DFT results

| compound | symmetry | case | theory | remark | result |
|---|---|---|---|---|---|
| MoSi2-type Hf2Cu | - | -1.2% uniaxial strain along [001] | PET-MAD-S 1.6 (machine-learned potential) | - | lowest Γ-point phonon frequency excluding acoustic modes (imaginary reported as negative) 125.4 cm^-1 |
| tetragonal NaRbSn2I6 | P4/mmm, tetragonal | - | PBE+D3(BJ) | doubtful | lowest Γ-point phonon frequency excluding acoustic modes (imaginary reported as negative) -37.80 cm^-1 |
| monoclinic MgSn3O4 | Pm, monoclinic | - | PET-OMat-S (machine-learned potential) | - | lowest Γ-point phonon frequency excluding acoustic modes (imaginary reported as negative) 38.89 cm^-1 |
| orthorhombic Mg2AuIn | Pmm2, orthorhombic | - | PET-OMat-S (machine-learned potential) | - | lowest Γ-point phonon frequency excluding acoustic modes (imaginary reported as negative) 42.80 cm^-1 |
| monoclinic Li5SbO5 | C2/m, monoclinic | +3% uniaxial strain along [001], other dimensions held | DFT (PBEsol) | - | lowest Γ-point phonon frequency excluding acoustic modes (imaginary reported as negative) 132.6 cm^-1; average high-frequency dielectric constant 3.300; isotropically averaged refractive index n(λ → ∞) 1.817 |
| hexagonal Ti3C2Ge | P63/mmc, hexagonal | +1.5% biaxial strain in the (0001) plane, other dimensions held | DFT (PBEsol) | - | lowest Γ-point phonon frequency excluding acoustic modes (imaginary reported as negative) 82.05 cm^-1 |
| Ti4Pt3PdSi8 | Pm | - | PET-OMat-S (machine-learned potential) | - | lowest Γ-point phonon frequency excluding acoustic modes (imaginary reported as negative) 56.26 cm^-1 |
| monoclinic Pt2PdNiGe4 | Pm, monoclinic | - | PET-OMat-S (machine-learned potential) | - | lowest Γ-point phonon frequency excluding acoustic modes (imaginary reported as negative) 60.15 cm^-1 |